- antipolar Pbca ZrO<sub>2</sub> with cation-site fractions of 12.5% V and 3.12% compensating vacancies, 0 GPa, Zr<sub>27</sub>V<sub>4</sub>O<sub>64</sub> quasirandom supercell, single configuration: r2SCAN+rVV10 effective coordination number of V 3.9, average bond length of V 1.801 Å, effective coordination number of Zr 6.7, average bond length of Zr 2.140 Å, effective coordination number of O 3.0, average bond length of O 2.074 Å
- rutile cell of 8 TiO<sub>2</sub> formula units in which 1 Sc and 1 V occupy Ti sites, energetically preferred among sampled configurations, mechanically free, P1 structure: r2SCAN+rVV10 (remark: not checked against measurements) effective coordination number of V 4.4, largest V displacement magnitude u<sub>max</sub> from ideal positions 0.29 Å, average Sc bond length 2.072 Å, shortest Sc bond length 2.042 Å, effective coordination number of Sc 6, largest Sc displacement magnitude u<sub>max</sub> from ideal positions 0.03 Å
- monoclinic (P21/c) HfO2 with V on 3.12% of the cation sites and N on 1.56% of the anion sites, stress-free, one quasi-random Hf31VO63N cell: r2SCAN+rVV10 effective coordination number of V 3.0, average bond length of V 1.772 Å, effective coordination number of Hf 6.7, average bond length of Hf 2.126 Å, effective coordination number of O 3.4, average bond length of O 2.122 Å
- cation-anion co-doped m-Hf<sub>0.5</sub>Zr<sub>0.5</sub>O<sub>2</sub> (P21/c), V on 6.25% of cation sites, N on 3.12% of anion sites, 0 GPa, Hf<sub>15</sub>Zr<sub>15</sub>V<sub>2</sub>O<sub>62</sub>N<sub>2</sub> quasirandom supercell, single configuration: r2SCAN+rVV10 effective coordination number of V 3.1, average bond length of V 1.771 Å, effective coordination number of Hf 6.7, average bond length of Hf 2.128 Å, effective coordination number of Zr 6.7, average bond length of Zr 2.137 Å
- polar orthorhombic ZrO<sub>2</sub> (space group Pca2_1) with 12.5% of the cations replaced by V and 6.25% of the anions replaced by N, 0 GPa, Zr<sub>28</sub>V<sub>4</sub>O<sub>60</sub>N<sub>4</sub> quasirandom supercell, single configuration: r2SCAN+rVV10 (remark: the polar phase is strongly distorted; a more distorted form of the stress-free polar phase is lower) effective coordination number of V 3.9, average bond length of V 1.804 Å, effective coordination number of Zr 6.3, average bond length of Zr 2.131 Å, effective coordination number of O 3.1, average bond length of O 2.101 Å
- polar orthorhombic (Pca21) HfO2 with V on 12.5% of the cation sites and compensating vacancies on 3.12% of the cation sites, stress-free, one quasi-random Hf27V4O64 cell: r2SCAN+rVV10 effective coordination number of V 4.2, average bond length of V 1.794 Å, effective coordination number of Hf 6.4, average bond length of Hf 2.114 Å, effective coordination number of O 2.9, average bond length of O 2.050 Å
- Ga,V-codoped polar orthorhombic Hf<sub>0.5</sub>Zr<sub>0.5</sub>O<sub>2</sub> (Pca2₁) with 9.38% Ga and 9.38% V on the cation sites, 0 GPa, Hf<sub>13</sub>Zr<sub>13</sub>Ga<sub>3</sub>V<sub>3</sub>O<sub>64</sub> quasirandom supercell, single configuration: r2SCAN+rVV10 effective coordination number of V 4.5, average bond length of V 1.809 Å, effective coordination number of O 2.9, average bond length of O 2.056 Å